{"formula": "BAs (F-43m) with Te on 3.12% of the As sites (1.1×10²¹ cm⁻³)", "case": "periodic array of neutral dopants, at the undoped r2SCAN lattice, no spin-orbit coupling", "xc": "TASK on r²SCAN geometries", "remark": "the same calculation in HSE06 missed its lab check", "m*_opt (undoped host, rigid bands, same electron concentration) [m_0]": 0.347, "unscreened plasma frequency ħω_p (rigid-band model of the undoped host, same electron density) [eV]": 2.13}
{"formula": "wurtzite GaN", "sg": "P63mc", "case": "Zn on Ga's site next to a vacancy of Ga, net spin 0 μB at charge 0 and 1 μB at charge -1, in a metastable form at charge -1", "xc": "r2SCAN", "remark": "the same atoms are lower as another defect; a lower electronic state was found; such values missed their lab check", "PL band width W(0 K) for hole capture by the -1 state [eV]": 0.38}
{"formula": "hydroxylated m-HfO2(-111) surface (OH coverage: 2.3 nm⁻² terminal, 2.3 nm⁻² bridging)", "case": "band of the bend of CH bonded to two C and Ru (the 6th highest in wavenumber of 6 such; 5 modes per cell) at the reacting site after the step O-H* + RuCp2 → O-Ru(C5H5)* + CpH, supercell cross-section 1.3 nm²", "xc": "PBEsol", "remark": "not checked against measurements; the product may have lower forms; rough, from few k-points", "sum of the two in-plane components of the infrared intensity per cell [km/mol]": 64}
{"formula": "gas-phase formation of TaH2Cl3 and AlH2Cl from TaHCl4 and AlH3 via ligand exchange", "xc": "r²SCAN-D4//ωB97X-D3(BJ)", "remark": "not checked against measurements", "heat of reaction ΔH at 298 K [kJ/mol]": -15.8}
{"formula": "reconstructed amorphous Si3N4 containing F and NH, after uptake of 5.2 HF per nm²", "case": "1.16 nm^2 surface supercell", "xc": "r²SCAN+rVV10", "remark": "a rebuilt layer, which a real surface needn't reach; one patch of a glass that a learned potential made", "initial mean Bader charge of surface N later bonded to 1 added H [e]": -2.38, "mean QTAIM (Bader) atomic charge of surface N in the modified surface, 1 added H attached [e]": -2.01, "starting mean length of the surviving N–Si back bonds at surface N to which 1 added H will be bonded [Å]": 1.754, "final mean length of surviving N–Si back bonds at surface N coordinated by 1 added H [Å]": 1.729}
{"formula": "silicon vacancy close to the Si(001)/HfO2 interface", "case": "3.0 Å into the Si from interface 2, the lower (001) face of Si against HfO2, at a site bonded to 4 Si", "xc": "HISS", "remark": "one site in one model; a broken-symmetry spin state; the same calculation in HSE06 missed its lab check", "0/-1 CTL with respect to the VBM of Si [eV]": 1.09}
{"formula": "amorphous In-Zn-O with In:Zn = 2:1", "case": "O atom (bonded to 2 In and 2 Zn; 3.42 Å from the defect) at interstitial H (charge -1; as a hydroxyl; nearest metals Zn at 2.4 Å, In at 2.6 Å, In at 2.7 Å, Zn at 2.8 Å and In at 2.9 Å)", "xc": "HSE06 on r²SCAN geometries", "remark": "such values missed their lab check; a learned potential made the glass; it may ionize in a larger cell; metals trap two of the electrons, and in HSE06 such forms are almost never as stable as charge +1; includes a lasting rearrangement of the glass", "¹⁷O quadrupolar coupling constant C_Q [MHz]": -1.58}
{"formula": "the reaction BH3* + Cl* → BH2* + HCl* on Ir(111) precovered with 7.8 Cl per nm²", "case": "1.03 nm² cell", "xc": "rev-vdW-DF2", "remark": "not checked against measurements; the layer rearranges into a higher form than its reference, and a lower one may exist; an adsorbed state may be short-lived; the search may have missed a lower arrangement of the layer", "ΔE of reaction with adsorbates at infinite separation [eV]": 0.12}
{"formula": "elementary step SiH2Br2* + * → SiH2Br* + Br* on Mo5Si3(110) with Si termination", "xc": "rev-vdW-DF2", "remark": "not checked against measurements", "ΔE of reaction with adsorbates at infinite separation [eV]": -1.10}
{"formula": "gaseous C2F3Br", "case": "name: bromotrifluoroethylene", "xc": "binary-encounter-Bethe (BEB) theory on G0W0 levels//ωB97X-D3(BJ)", "remark": "not checked against measurements", "total electron-impact ionization cross section at 70 eV [Å²]": 10.1, "total electron-impact ionization cross section at 100 eV [Å²]": 10.3, "total electron-impact ionization cross section at 200 eV [Å²]": 8.86, "total electron-impact ionization cross section at 500 eV [Å²]": 5.57, "total electron-impact ionization cross section at 1000 eV [Å²]": 3.47}
{"formula": "an O vacancy near the interface of amorphous HfO2 on amorphous Al2O3", "case": "0.1 Å into the amorphous Al2O3 from interface 1", "xc": "TASK", "remark": "one site in one model; one charge is only metastable; the glass itself may hold the carrier; the defect moves or rebonds away from this site; a nearby site is lower; a lower state of another sort isn't counted; a lower structure may be missing; the same calculation in HSE06 missed its lab check", "E_t − E_v (+2/+1), a-HfO2 [eV]": 5.95}
{"formula": "the aqueous conversion of [NbO(C2H4NO2)(C2H5NO2)(OH)2] (distorted octahedral, singlet, ligand bound by 1 amine N and 2 carboxyl O, protonated at amine N) to [NbO(C2H4NO2)2(OH)] (octahedral, singlet, ligand bound by 2 amine N and 2 carboxyl O)", "case": "balanced by liquid water; ligand, in any protonation state: glycinate", "xc": "r²SCAN-D4/SMD//B3LYP-D4 with no outer waters", "remark": "not checked against measurements", "standard-state Gibbs free energy change (25 °C) [kJ/mol]": 14.4}
{"formula": "2H-phase MoTe2 (P63/mmc) with 6.25% substitution of Br for Te (dopant density 1.6×10²¹ cm⁻³)", "case": "bulk vdW solid, neutral dopant array, undoped-host lattice parameters from r2SCAN+rVV10, site point group m, SOC off", "xc": "TASK on r²SCAN+rVV10 geometries", "remark": "not checked against measurements; another form is close in energy, and other methods may prefer it", "supercell magnetic moment per dopant atom [Bohr magnetons]": 1, "Br local moment [Bohr magnetons]": 0.01, "magnetic moment on the ligands of Br [Bohr magnetons]": 1.57}
{"formula": "orthorhombic Hf0.5Zr0.5O2(100) on amorphous SiO2", "case": "O atom (bonded to 2 Hf at 2.12 to 2.19 Å and 2 Zr at 2.14 to 2.29 Å; 2.4 Å from the defect's centre; 5.1 Å into the orthorhombic Hf0.5Zr0.5O2 from the interface) at an O vacancy (charge 0; 5.9 Å into the orthorhombic Hf0.5Zr0.5O2 from the interface) in a stack", "xc": "HSE06", "remark": "one small model of the interface; the alloy is an ordered stand-in", "ground-state intrinsic atomic orbital (IAO) charge on the oxygen atom [e]": -0.78}
{"formula": "the aqueous cleavage of the Si-Si bond of Si(SiH3)2(OH)-SiH3 (a cluster model of silicon) by OH⁻", "case": "4 further explicit waters, etchant at 1 mol/L, associative path", "xc": "LC-ωPBE-D3(BJ)/SMD//B3LYP-D4", "remark": "this method missed its lab check; the change with temperature is unreliable", "log10 of the per-bond transition state theory rate in s⁻¹ at 80 °C in 1 M etchant": 4.6}
{"formula": "NiSi2", "sg": "Fm-3m", "case": "Ru migration by the vacancy mechanism, on Ni's site, paired with a vacancy of Ni", "xc": "r2SCAN", "remark": "this method missed its lab check; an upper bound", "Q at fixed vacancy concentration [eV]": 4.22}
{"formula": "zirconium silicate", "sg": "No. 141", "case": "phosphorus on the silicon site (P_Si), N↑ − N↓ equivalent to 1 μB at q = -2 and 0 μB at q = -3, higher-lying local minimum at q = -3", "xc": "DD-r²SCAN", "remark": "one charge is never the lowest (negative U); a lower electronic state was found; such values missed their lab check", "reorganization energy in charge state -2, from the optimized geometry of charge state -3 [eV]": 1.33, "Huang–Rhys factor on the q = -2 potential energy surface, starting from the q = -3 structure": 29, "effective phonon energy ħΩ in charge state -2, along the -2/-3 configuration coordinate [meV]": 40, "reorganization energy in charge state -3, from the optimized geometry of charge state -2 [eV]": 1.25, "Huang–Rhys factor on the q = -3 potential energy surface, starting from the q = -2 structure": 30, "effective phonon energy ħΩ in charge state -3, along the -2/-3 configuration coordinate [meV]": 36}
{"formula": "surface reaction SiH2F_ads → SiHF_ads + H_ads on single-crystal Pt(111)", "xc": "rev-vdW-DF2", "remark": "this method missed its lab check; the saddle is mainly another motion than the bond's breaking", "intrinsic activation energy of the surface step, from the adsorbed reactant [eV]": 0.02}
{"formula": "silicon", "case": "tellurium-carbon pair (Te_Si–C_i), total magnetization (μB): 0 for q = +2, 1 for q = +1", "xc": "HSE06", "(2+/1+) CTL above the VBM [eV]": 0.36, "(2+/1+) CTL below the CBM [eV]": 0.78}
{"formula": "bare θ-TaN(0001), ending in Ta", "case": "surface Ta atom (bonded to H and 3 N, and to 2 C and S of the adsorbate; 0.1 Å above the adsorbate-free surface's top heavy atom) beside reacted EtSH (split into C2H5 (on Ta), S (on Ta) and H (on Ta)), surface coverage 1.12 nm⁻²", "xc": "r²SCAN ΔSCF on r²SCAN+rVV10 geometries", "remark": "its lab check passed, but had no case like this; the surface is metastable, as it has a lower form; other products may be lower", "Ta 4f7/2 core-level shift with respect to the substrate line [eV]": -0.29, "initial-state contribution to the Ta 4f7/2 core-level shift relative to the substrate peak [eV]": 0.04, "final-state contribution to the Ta 4f7/2 core-level shift relative to the substrate peak [eV]": -0.33}
{"formula": "hydroxylated wurtzite ZnO(10-10) (OH_t 3.0 nm⁻², OH_br 3.0 nm⁻², H2O 3.0 nm⁻²)", "case": "Al atom (in AlCl2; bonded to 2 Cl, and to 2 O of the surface) of the adsorbed product of the step O-H* + AlCl3 → O-AlCl2* + HCl, surface coverage 0.75 nm⁻²", "xc": "r²SCAN ΔSCF on r²SCAN+rVV10 geometries", "remark": "its lab check passed, but had no case like this; its calibration, in a metal, may not carry over; the product may have lower forms", "binding energy E_b of the aluminum 2p3/2 level with respect to the vacuum level of the surface without adsorbates (calibrated to one measured line) [eV]": 79.22}
{"formula": "gas-phase formation of ZrH4 and AlH2Cl from ZrH3Cl and AlH3 via ligand exchange", "xc": "PBE0-D3(BJ)//ωB97X-D3(BJ)", "remark": "not checked against measurements", "heat of reaction ΔH at 298 K [kJ/mol]": 61.8}
{"formula": "iridium oxide", "sg": "No. 136", "case": "vacancy-mediated gallium diffusion, on the Ir sublattice, in a pair with one Ir vacancy", "xc": "optB86b-vdW on r²SCAN geometries", "remark": "not checked against measurements; activation energies built on it missed their lab check", "migration barrier in all three dimensions [eV]": 4.62, "energy of the highest solute–vacancy exchange transition state above the lowest-energy solute–vacancy pair [eV]": 2.99}
{"formula": "α-quartz SiO2", "sg": "P3221", "case": "Al on Si's site next to Sn on Si's site, net spin 1 μB at charge 0 and 0 μB at charge -1", "xc": "r2SCAN", "remark": "the pair isn't bound at some charges; from an extrapolated curve; such barriers missed their lab check, and real ones can be far lower", "classical activation energy for hole capture at charge -1, from the CC diagram [eV]": 0.03, "hole capture barrier from Marcus theory (initial charge state -1) [eV]": 0.01}